Computed values

SrCa2Al, (110)-oriented film, about 8 Å thick (on the ordered crystal's own axes) by rMS-RPBEl => near-Fermi-level density of states (DOS, window half-width ≈ 0.2 eV) 0.833 states/eV per atom
YRu2Ge2 (100) surface in I4/mmm, #139, 4.2 Å film by GGA-PBEsol => near-Fermi-level density of states (DOS, window half-width ≈ 0.2 eV) 1.052 states/eV per atom